{"formula": "Ga2TeSe", "case": "neutral Te vacancy in a sheet, 32-atom cell", "xc": "HISS", "remark": "doubtful", "electron affinity [eV]": 4.11}
{"formula": "SrCrMn2F8(100) surface", "sg": "Cmmm", "case": "10.5 Å thick film", "xc": "r2SCAN", "remark": "not the ground state", "electron affinity [eV]": 3.02}